DFT results

r2SCAN meta-GGA predicts that hexagonal perovskite Ba3YbRu2O9 has a C_abs/V of a small sphere in water (400–700 nm) of 7.6 μm²/μm³ and a C_abs/V of a small sphere in water (700–1350 nm) of 4.2 μm²/μm³. r2SCAN meta-GGA predicts that SrPd6SiAs3 in P-6m2 has a C_abs/V of a small sphere in water (400–700 nm) of 21 μm²/μm³ and a C_abs/V of a small sphere in water (700–1350 nm) of 5.5 μm²/μm³.